reaction Ni(iPr-amd)2* → Ni(CH3CH(CH2)NC(CH3)NCH(CH3)CH3)(iPr-amd)* + H* on Ni/Si-terminated NiSi(010) (axes b < a < c), iPr-amd: N,N'-diisopropylacetamidinate by harmonic transition-state theory on rev-vdW-DF2 (remark: this method missed its lab check on barriers; the surface itself rearranges) => log10 of the rate constant of the forward reaction in s⁻¹ at 200 °C 1.6, log10 of the rate constant of the forward reaction in s⁻¹ at 300 °C 3.5, log10 of the rate constant of the forward reaction in s⁻¹ at 400 °C 4.8, log10 of the site-normalized backward rate constant in s⁻¹ at unit coverages, 300 °C -9.8, log10 of the reactive sticking coefficient at 300 °C 0.0